One impact of a neutral 25 eV Kr atom on amorphous SiO2 with 1.4 free OH per nm² (incident along the normal, aimed at a point 0.1 Å from the highest Si atom, on a line that passes 1.28 Å from O at the top and 1.96 Å from H 0.1 Å above the top, slab at 0 K, depths below the host's highest atom, negative above it) was studied in r²SCAN molecular dynamics (remark: the total energy wasn't well conserved; one trajectory, not a mean; a learned potential made the glass), where its Ek(projectile) at t = 1.3 fs equals 25.02 eV, its Ek(projectile) at t = 10.3 fs equals 24.83 eV, its Ek(projectile) at t = 19.3 fs equals 23.34 eV, its Ek(projectile) at t = 28.3 fs equals 18.26 eV, its Ek(projectile) at t = 40.3 fs equals 6.76 eV and its Ek(projectile) at t = 80.8 fs equals 0.25 eV.
One impact of a neutral 50 eV Ar atom on F-Si(100)(2×1) with one Si-F bond on each dimer atom (polar angle 0°, aim offset 0.1 Å from the middle of the largest open gap between the top atoms, incoming line 1.89 Å from Si (1.2 Å below top) and 0.15 Å from Si (2.5 Å below top), 0 K substrate, depths below the host's highest atom, negative above it) was studied in r²SCAN molecular dynamics (remark: one trajectory, not a mean), where its Ek(projectile) at t = 26.2 fs equals 41.05 eV, its Ek(projectile) at t = 31.1 fs equals 24.95 eV, its Ek(projectile) at t = 32.3 fs equals 17.65 eV, its Ek(projectile) at t = 84.7 fs equals 0.35 eV, its Ek(projectile) at t = 209.9 fs equals 0.07 eV and its Ek(projectile) at t = 377.9 fs equals 0.03 eV.
Within r²SCAN molecular dynamics, one impact of a neutral 25 eV H atom on structurally reorganized variant of NH₂- and NH-bearing amorphous Si₃N₄ (incidence ⊥ surface, N 1.12 Å off the incident axis at depth 4.2 Å, Si 0.41 Å off it at depth 5.2 Å, slab T = 0 K, depth from the top host atom (+ below, − above)) (remark: one trajectory, not a mean; a learned potential made the glass) is found to have an Ek(projectile) at t = 0.1 fs of 25.02 eV, an Ek(projectile) at t = 1 fs of 25.03 eV, an Ek(projectile) at t = 2 fs of 25.03 eV, an Ek(projectile) at t = 2.9 fs of 25.03 eV, an Ek(projectile) at t = 3.8 fs of 25.04 eV and an Ek(projectile) at t = 4.7 fs of 25.05 eV.